Calculated properties

## 6R-calcium disilicide
PET-MAD-S 1.6 (machine-learned potential) results
E<sub>f</sub>: -0.42 eV per atom
experimental value: formation enthalpy -151.04 kJ/mol

## ordered Mg<sub>0.5</sub>Zn<sub>0.5</sub>GeO<sub>3</sub> (C2/c)
LDA results
remark: doubtful: it includes the strain energy of another functional's geometry
E<sub>f</sub>: -2.13 eV per atom

## BrCs<sub>3</sub>I<sub>2</sub> (Cmmm)
PBE+D3(BJ) results
remark: doubtful: it includes the strain energy of another functional's geometry
E<sub>f</sub>: -2.09 eV per atom

## CuIrNi<sub>2</sub> (Pmmm)
PET-OMat-S (machine-learned potential) results
E<sub>f</sub>: 0.04 eV per atom

## Bi<sub>5</sub>SbTe<sub>9</sub>, two-dimensional structure
r²SCAN+D4 results
E<sub>f</sub>: -0.20 eV per atom

## Co<sub>3</sub>Ni<sub>3</sub>Pt<sub>2</sub> (C2/m)
MACE-MPA-0 (machine-learned potential) results
E<sub>f</sub>: -0.03 eV per atom

## BiS<sub>3</sub>Sb (R3m)
LDA results
E<sub>f</sub>: -0.43 eV per atom

## Pt<sub>3</sub>S<sub>3</sub>Se<sub>3</sub>SnTe<sub>2</sub> (Pm)
r2SCAN results
remark: doubtful: it includes the strain energy of another functional's geometry
E<sub>f</sub>: -0.38 eV per atom

## MnN<sub>2</sub>V (R-3m)
PBE results
E<sub>f</sub>: -0.58 eV per atom

## CsPt2Se3 (R-3m)
PBEsol results
E<sub>f</sub>: -0.65 eV per atom

## Lu<sub>3</sub>O<sub>7</sub>Ta (Cmcm)
RPBE results
remark: doubtful: it includes the strain energy of another functional's geometry
E<sub>f</sub>: -3.21 eV per atom

## ordered Si<sub>0.5</sub>Ge<sub>0.25</sub>Sn<sub>0.25</sub> (P3m1)
PET-MAD-S 1.6 (machine-learned potential) results
E<sub>f</sub>: 0.14 eV per atom

## B2CTe (R3m)
PET-OMat-S (machine-learned potential) results
remark: doubtful: it includes the strain energy of another functional's geometry
E<sub>f</sub>: 0.74 eV per atom

## trigonal Cd3SSeTe (#156)
PET-OMat-S+D3(BJ) (machine-learned potential) results
E<sub>f</sub>: -0.50 eV per atom

## ordered Ge<sub>0.75</sub>Si<sub>0.25</sub>O<sub>2</sub> (P2/m)
PBE results
E<sub>f</sub>: -1.82 eV per atom

## Bi2Se3 (Pnma)
MS2 results
remark: doubtful: it includes the strain energy of another functional's geometry
E<sub>f</sub>: -0.35 eV per atom
experimental value: Bi2Se3 (tetradymite type, R-3m): formation enthalpy -140 kJ/mol (273 K)